crystal; space group; theory; remark; formation energy from the elements [eV per atom]
SnMgO2; P4mm; DFT (LDA); doubtful: it includes the strain energy of another functional's geometry; -2.1
W3ZrSi5; Cm; r²SCAN+rVV10; doubtful: it includes the strain energy of another functional's geometry; -0.2